Simulation summary

Calculations on Ti₂SnO₆ (space group I4₁/amd, No. 141) with r2SCAN+rVV10 yield a bulk modulus B of 193 GPa.

With r2SCAN+rVV10, we obtain for CsNi4Ge3 (space group P4/mmm) a theoretical band gap of 0.00 eV.

With r2SCAN meta-GGA, we obtain for Ti4VN5 (space group C2/m) a theoretical band gap of 0.00 eV.

Calculations on Mn₂Ga₂C (space group P6₃/mmc, No. 194) with r2SCAN meta-GGA yield a bulk modulus B of 119 GPa.

With r2SCAN meta-GGA, we obtain for the (201) Zr₃Si₂ surface (space group P4/mbm, No. 127) a surface energy per unit area of 1.96 J/m².

With r2SCAN meta-GGA, we obtain for Na₂Li₈O₅ (space group P4/nmm, No. 129) a shear modulus μ of 64 GPa and a Young's modulus of elasticity of 152 GPa.

With r2SCAN meta-GGA, we obtain for the (0001) surface of MgHfSe3 (space group P6322) (remark: may be polar) a surface energy per unit area of 2.04 J/m².

With r2SCAN meta-GGA, we obtain for Zn₁₂Sn₅Si₇N₂₄ (space group P1, No. 1) a shear modulus μ of 97 GPa and a Young's modulus of elasticity of 247 GPa.

With a learned potential, on slabs that it relaxed and DFT didn't, we obtain for brookite TiO2 (space group Pbca) (face: (0 0 1)) an average surface energy of the equilibrium crystal shape from slabs relaxed with a machine-learned potential rather than DFT of 1.16 J/m², a surface area share of the dominant form in the equilibrium morphology (slabs relaxed by ML potential, not DFT) of 32 %, a Wulff shape flatness (MLIP-relaxed slabs, no DFT relaxation) of 1.01, an elongation of the Wulff construction from slabs optimized with a machine learning interatomic potential but not with DFT of 1.16, a Wulff shape sphericity (MLIP-relaxed slabs, no DFT relaxation) of 0.94 and a Wulff area fraction of {001} from slabs relaxed with a machine-learned potential and not with DFT of 0.00 %.

Calculations on CaLa2Sb2 (space group P4/mbm) with r2SCAN+rVV10 yield a bulk modulus B of 54 GPa.

Calculations on CsPd₄Se₂Cl₄ (space group P-42m, No. 111) with r2SCAN meta-GGA yield a net spin moment of 0.00 μ_B/atom.

Calculations on BaPb2Ti2O7 (space group Imm2) with r2SCAN meta-GGA yield a volume of 14.2 Å^3/atom.

With r2SCAN+rVV10, we obtain for NiRhBi₄ (space group P2/m, No. 10) a volume of 24.1 Å^3/atom.

With r2SCANh, we obtain for Zn₈Ta₇O₂₄(NSO₃) (space group Pm, No. 6) a ΔHf of -2.31 eV atom⁻¹.

With r2SCAN, against HSE06's band edges, we obtain for the point defect Fᵢ in beryllium silicon nitride (space group P4₁2₁2, No. 92) a donor CTL below the CB minimum of 5.55 eV, an ionization energy of the deepest defect level, measured from the nearer band edge of 1.75 eV and an acceptor ionisation energy (EA − EV) of 1.75 eV.

With r2SCAN+rVV10, we obtain for the (20-1) surface of Cs2GeCl4 (space group C2/m) (another cut) a surface energy per unit area of 0.20 J/m².